- MgMo5S8 [F-43m, #216], on the lattice of MgMo5Se8: HSE06 calculated energy gap 0.83 eV